At the hybrid DFT (HSE06) level, diffusion of the O self-interstitial along the Σ13 (510)[001] symmetric tilt grain boundary in rock-salt MgO (q = 0 e) (remark: the same calculation in r2SCAN missed its lab check; not relaxed in its magnetic state) shows a ΔE_seg (reference: same defect in bulk MgO, negative = segregation favored) of -2.13 eV.